rVV10 gives Zr₂Sn₂PtS₁₀ in #164 (pressurized to 1 GPa) a lowest zone-centre optic mode frequency (negative when imaginary) of 18.17 cm-1. SevenNet-0 (machine-learned potential) gives BaCaAs2 in P-6m2 a lowest zone-centre optic mode frequency (negative when imaginary) of 79.10 cm-1. LDA gives NiCoO₂ in #166 a lowest zone-centre optic mode frequency (negative when imaginary) of 195.8 cm-1. HSE06+D3(BJ) gives NS2O in P-1 (at 8 GPa) a lowest zone-centre optic mode frequency (negative when imaginary) of 49.31 cm-1. PBEsol predicts that CaPtPb₂O₆ in #65 (uniaxial [100] strain of +1.5%) has a lowest zone-centre optic mode frequency (negative when imaginary) of 65.37 cm-1. MACE-MPA-0+D3(BJ) (machine-learned potential) gives ZnAsSe₂S in #2 a lowest zone-centre optic mode frequency (negative when imaginary) of 49.65 cm-1. HSE06 gives Mn₂SnS₄ in #65 (sheared by +1.5% between the [010] and [100] axes) a lowest zone-centre optic mode frequency (negative when imaginary) of 73.47 cm-1. HSE06+D3(BJ) predicts that Bi4Se2S in R-3m (at 4.5 GPa) has a lowest zone-centre optic mode frequency (negative when imaginary) of 39.66 cm-1. HSE06 gives ZnZrRuRh in F-43m a lowest zone-centre optic mode frequency (negative when imaginary) of 180.1 cm-1. r2SCAN predicts that MgSc₃Pt₂ in #123 has a lowest zone-centre optic mode frequency (negative when imaginary) of 65.04 cm-1. LDA gives La₂PTe in #123 a lowest zone-centre optic mode frequency (negative when imaginary) of 65.89 cm-1. rVV10 predicts that Sn2HfSiO6 in R3 (-3% biaxial strain in the (0001) plane, other dimensions held) has a lowest zone-centre optic mode frequency (negative when imaginary) of 112.7 cm-1.